Simulation summary

Calculations on rhombohedral ZnTiO3 (0001) with a trigonal HfTe2 (0001) overlayer with r²SCAN+rVV10 with HSE06 band edges (remark: this method failed a lab check: a barrier's change between two metals on one substrate) yield a Schottky barrier Φ_n of 2.65 eV and a Schottky barrier Φ_p of 2.11 eV.